Simulation summary

- atomic H coadsorbed with 2.9 preadsorbed CH₂CHCH₂ per nm² on Ir(111), surface cell area 1.03 nm²: rev-vdW-DF2 shortest bond from adsorbate H to surface Ir 1.61 Å